crystal	case	theory	remark	result
HfO₂ (amorphous, 6.7 surface F per nm²)	reaction Ru(dmbd)(CO)3 → Ru(dmbd)(CO)2* + CO (Ru(dmbd)(CO)3 = tricarbonyl(2,3-dimethylbutadiene)ruthenium), 1.19 nm² surface unit cell, gas-phase pressure of 10 Pa	transition-state theory on r2SCAN+rVV10	not checked against measurements; one patch of a glass that a learned potential made; the slab has a lower form	activation energy from the local Arrhenius slope for gaseous product desorption at 250 °C 0.48 eV; log10(A_des / s⁻¹) for the gaseous product at 250 °C 15.7; log10(k_des/s⁻¹) of the gaseous product at 250 °C 11.1
amorphous SiO2 with 4.1 OH per nm², carrying the product of O-H* + Ru(cymene)(chd) → O-Ru(cymene)(chd·H)*	reaction Ru(cymene)(chd·H)* + H2 → Ru(chd·H)(H2)* + cymene (with further changes of bonds), 1.45 nm² cell, gas at 10 Pa	transition-state theory on rev-vdW-DF2//r2SCAN+rVV10	not checked against measurements; one patch of a glass that a learned potential made; other bonds change too; the precursor's own reaction is doubtful; the slab has a lower form; with estimated vibrations	activation energy from the local Arrhenius slope for gaseous product desorption at 250 °C 0.70 eV; log10(k_des/s⁻¹) of the gaseous product at 250 °C 10.9
pristine TiN(100)	reaction C6H5S* + H2 → PhSH + H* at a full inhibitor layer of benzenethiol (bound by PhSH → C6H5S* + ½ H2; 2.8 per nm²), 1.78 nm² surface unit cell, gas-phase pressure of 10 Pa	transition-state theory on optB88-vdW//r2SCAN+rVV10	r2SCAN+rVV10 missed its lab check on layers' densities and losses; other bonds change too	activation energy from the local Arrhenius slope for gaseous product desorption at 250 °C 1.50 eV; log10(k_des/s⁻¹) of the gaseous product at 250 °C 3.6
amorphous MoO₃ with 4.1 × 10¹⁴ OH/cm² (model of Mo native oxide)	reaction O-H* + Hf(NMe2)4 → O-Hf(NMe2)3* + HNMe2 (Hf(NMe2)4 = tetrakis(dimethylamido)hafnium) at a full inhibitor layer of bis(dimethylamino)dimethylsilane (bound by SiMe2(NMe2)2 + H* → SiC4H12N* + C2H7N; 2.0 per nm²), 1.46 nm² surface unit cell, gas-phase pressure of 10 Pa	transition-state theory on r2SCAN+rVV10	not checked against measurements; one patch of a glass that a learned potential made; with estimated vibrations	activation energy from the local Arrhenius slope for gaseous product desorption at 250 °C 0.91 eV; log10(A_des / s⁻¹) for the gaseous product at 250 °C 18.8; log10(k_des/s⁻¹) of the gaseous product at 250 °C 10.0